Computed values

1. orthorhombic Hf2ZrTiO8 in Pmm2: revPBE calculated band gap 2.39 eV
2. rhombohedral Cd2Zn3S3Se2 in R3m, (0001) in-plane biaxial strain of +0.8%: LDA hole conductivity effective mass (directional harmonic mean) 0.287 m_0, strain-induced change in total energy 0.964 meV/atom, ⟨σ∥⟩ (tension positive) 0.990 GPa
3. In6P5As in C222: PBEsol E_f -0.20 eV per atom
4. monoclinic Ru2CoNiSi8 in Cm, -2% strain applied along the [010] axis: PBE DOS near EF (about ±0.4 eV) 0.286 states/eV per atom
5. trigonal NaVS2 in P-3m1: LDA DOS near EF (about ±0.2 eV) 1.112 states/eV per atom, mean magnitude of the group velocity on the Fermi surface 0.851 10⁵ m/s, spin polarization near EF 92.77 %, maximum atom-resolved spin moment 1.746 μB
6. W2Se3S, two-dimensional (2D) nanosheet, uniaxial Δa/a0 = +2%, with a the shortest lattice vector: GFN1-xTB (tight binding) effective mass of electrons 0.43 m_0
7. InAgO in Cmme, at 15 GPa: PBEsol lattice parameter along the a axis 6.913 angstrom, lattice parameter b 8.560 angstrom, c 3.053 angstrom, mass density 8.776 g/cm^3, average distance from each atom to its closest neighbor 2.115 angstrom, ⟨dNN⟩ (Ag site, 2-fold coordination) 2.088 angstrom
8. trigonal WTa3Se2Te6 in P3m1: PBE (remark: doubtful) DOS near EF (about ±0.4 eV) 0.610 states/eV per atom